Calculated properties

r2SCAN+rVV10 gives R-3c AlF3(01-12) on R3m InGaZnO4(11-20) a work of separation of 0.849 J/m², a shortest distance across of 1.79 Å and an interface dipole of 2.30 eV. r2SCAN+rVV10 gives CdTe(110)/MgSe2(110), lattice match 2 a work of separation of 0.760 J/m², a shortest distance across of 2.77 Å and an interface dipole of 0.164 eV. r2SCAN+rVV10 gives BaO(100)/Sr4As2O(001) a work of separation of 0.604 J/m², a shortest distance across of 2.45 Å and an interface dipole of -1.71 eV. r2SCAN+rVV10 gives KCl(100)/CoF2(110) a work of separation of 0.403 J/m², a shortest distance across of 2.83 Å and an interface dipole of -0.608 eV. r2SCAN+rVV10 predicts that W(110) on ZrO2(110) (polar orthorhombic hafnia structure) (remark: this method failed a lab check: a work of adhesion's change between two substrates) has a work of separation of 1.99 J/m², a work of adhesion (at most twice the metal's surface energy) of 1.99 J/m² and a contact angle of 119 degrees. r2SCAN+rVV10 predicts that Pt(111)/PbF2(111), lattice match 2 (remark: this method failed a lab check: work of separation) has a work of separation of 0.871 J/m². r2SCAN+rVV10 gives a film of Nb(110) on TiN(001) (rock salt type) a work of separation of 2.83 J/m², a work of adhesion (at most twice the metal's surface energy) of 2.83 J/m², a contact angle of 81.8 degrees and a spacing of 2.17 Å. r2SCAN+rVV10 gives ZnGeAs2(110)/Si3Ge(112) [diamond structure (110)] a work of separation of 2.43 J/m², a shortest distance across of 2.34 Å and an interface dipole of -0.158 eV. r2SCAN+rVV10 gives Cmcm NaAlF4(010) on Cmc21 BaZnF4(010) a work of separation of 0.456 J/m², a shortest distance across of 2.22 Å and an interface dipole of -0.475 eV. r2SCAN+rVV10 predicts that BaF2(111)/SrGeO3(10-1) has a work of separation of 0.725 J/m², a shortest distance across of 2.39 Å and an interface dipole of -1.20 eV. r2SCAN+rVV10 gives TiSi2(001) (Fddd)/SnF4(001) (remark: this method failed a lab check: work of separation) a work of separation of 1.56 J/m². r2SCAN+rVV10 gives BaS(100)/PbSe(100), lattice match 2 a work of separation of 0.442 J/m², a shortest distance across of 2.86 Å and an interface dipole of -0.928 eV. r2SCAN+rVV10 gives SrF2(111)/NdOCl(001), lattice match 2 a work of separation of 0.211 J/m², a shortest distance across of 2.97 Å and an interface dipole of 0.240 eV. r2SCAN+rVV10 gives ZnSe(110)/MoSe2(0001) a work of separation of 0.242 J/m², a shortest distance across of 3.54 Å and an interface dipole of 0.0153 eV. r2SCAN+rVV10 predicts that Al(100)/SrO(100) (remark: this method failed a lab check: work of separation) has a work of separation of 0.910 J/m². r2SCAN+rVV10 gives GaAs(110)/SiGe(110) a work of separation of 2.37 J/m², a shortest distance across of 2.38 Å and an interface dipole of -0.253 eV.